First-principles data

[PBEsol on HSE06 geometries] 4H-CSi, P(Si)–Cl(C) center, 4H polytype, charge -1, spin 1/2, on the hexagonal site of C and the quasi-cubic site of Si, about C1 symmetry, nucleus: Si with 4 C at 1.88 to 1.89 Å, 2.68 Å from the atom with the most spin (remark: the isotropic part lacks core polarization): isotropic hyperfine constant a(²⁹Si) = -26.8 MHz, anisotropic HF interaction constant b for ²⁹Si (defined by A∥ = a + 2b) = -1.60 MHz
[hybrid DFT (HSE06)] Si, Rh(i) defect, charge +1, spin 1, about Td symmetry, nucleus: Si with 4 Si at 2.33 to 2.40 Å and 1 Rh at 2.48 Å, 2.48 Å from the atom with the most spin, mean of 4 alike (remark: the isotropic part lacks core polarization): isotropic hyperfine constant a(²⁹Si) = -9.03 MHz, anisotropic HF interaction constant b for ²⁹Si (defined by A∥ = a + 2b) = 4.00 MHz
[PBEsol on HSE06 geometries] β-N4Si3 (P6_3/m), Pd(Si) defect, charge 0, spin 1, about C1 symmetry, nucleus: Si with 4 N at 1.68 to 1.74 Å, 3.07 Å from the atom with the most spin (remark: the ground state is unsure; the isotropic part lacks core polarization): isotropic hyperfine constant a(²⁹Si) = -0.05 MHz, anisotropic HF interaction constant b for ²⁹Si (defined by A∥ = a + 2b) = -0.52 MHz
[r2SCAN on HSE06 geometries] alpha-quartz SiO2 (P3221), S on O's site next to a vacancy of Si, charge +1, spin 1/2, about C1 symmetry, nucleus: Si with 4 O at 1.58 to 1.82 Å, part of the defect, 5.61 Å from the atom with the most spin (remark: this charge is never the stable one; the isotropic part lacks core polarization): isotropic hyperfine constant a(²⁹Si) = 0.01 MHz, anisotropic HF interaction constant b for ²⁹Si (defined by A∥ = a + 2b) = -0.10 MHz
[DD-PBE0 on HSE06 geometries] hafnon (HfO4Si), Mn(Hf) defect, charge +2, spin 5/2, about Cs symmetry, nucleus: Si with 4 O at 1.60 to 1.66 Å, 2.64 Å from the atom with the most spin (remark: the isotropic part lacks core polarization): isotropic hyperfine constant a(²⁹Si) = -3.85 MHz, anisotropic HF interaction constant b for ²⁹Si (defined by A∥ = a + 2b) = -0.69 MHz
[DD-PBE0 on HSE06 geometries] O4SiZr (I4_1/amd), Va(O)–Al(Si) center, charge 0, spin 1/2, about Cs symmetry, nucleus: Si with 4 O at 1.63 to 1.65 Å, 5.51 Å from the atom with the most spin (remark: the isotropic part lacks core polarization): isotropic hyperfine constant a(²⁹Si) = -16.1 MHz, anisotropic HF interaction constant b for ²⁹Si (defined by A∥ = a + 2b) = -0.61 MHz
[PBEsol on HSE06 geometries] Si2N2O (Cmc21), N on O's site next to O on N's site, charge -1, spin 1/2, about C1 symmetry, nucleus: Si with 1 O at 1.61 Å and 2 N at 1.75 Å, with the most spin (remark: this charge is never the stable one; the isotropic part lacks core polarization): isotropic hyperfine constant a(²⁹Si) = -917 MHz, anisotropic HF interaction constant b for ²⁹Si (defined by A∥ = a + 2b) = -55.3 MHz
[hybrid DFT (HSE06)] zinc-blende Si0.5Ge0.5 (F-43m), F(i)–B(Ge) center, an ordered alloy, charge -1, spin 1/2, about Cs symmetry, nucleus: Si with 4 Ge at 2.35 to 2.40 Å, 2.35 Å from the atom with the most spin (remark: this charge is never the stable one; probably depends on the cell's size; the isotropic part lacks core polarization): isotropic hyperfine constant a(²⁹Si) = -55.3 MHz, anisotropic HF interaction constant b for ²⁹Si (defined by A∥ = a + 2b) = -1.38 MHz
[r2SCAN on HSE06 geometries] bixbyite O3Y2, Si(Y)–Ca(Y) center, charge -1, spin 1/2, on the Y site with 6 O at a mean 2.28 Å and the Y site with 6 O at a mean 2.28 Å, about C1 symmetry, nucleus: Si with 4 O at 1.66 to 1.70 Å, part of the defect, 3.75 Å from the atom with the most spin (remark: this charge is never the stable one; the isotropic part lacks core polarization): isotropic hyperfine constant a(²⁹Si) = -21.2 MHz, anisotropic HF interaction constant b for ²⁹Si (defined by A∥ = a + 2b) = -0.74 MHz
[r2SCAN on HSE06 geometries] o-HfO2 (Pca2_1), Si(Hf)–F(O) center, charge 0, spin 1/2, on the O site with 3 Hf at a mean 2.10 Å, about C1 symmetry, nucleus: Si with 3 O at 1.69 to 1.72 Å, part of the defect and with the most spin (remark: this charge is never the stable one; the electron may be partly the host's own; the isotropic part lacks core polarization): isotropic hyperfine constant a(²⁹Si) = -1692 MHz, anisotropic HF interaction constant b for ²⁹Si (defined by A∥ = a + 2b) = -57.4 MHz
[r2SCAN on HSE06 geometries] zinc-blende GaAs (F-43m), Si on Ga's site next to interstitial H, charge +1, spin 1/2, about C3v symmetry, nucleus: Si with 1 H at 1.54 Å and 3 As at 2.36 Å, part of the defect, 3.4 Å from the atom with the most spin (remark: this charge is never the stable one; the isotropic part lacks core polarization): isotropic hyperfine constant a(²⁹Si) = -254 MHz, anisotropic HF interaction constant b for ²⁹Si (defined by A∥ = a + 2b) = -27.2 MHz